According to r2SCAN+rVV10, the band of the C-H stretch of CH bonded to two C and Ru (5 modes per cell) at the reacting site after the step RuCp2 → Ru(C5H5)* + C5H5* on W(110) with no preadsorbed species (1.1 nm² per periodic cell) (remark: not checked against measurements; the product may have lower forms) has an IR intensity per cell with the field normal to the surface of 2.3 km/mol.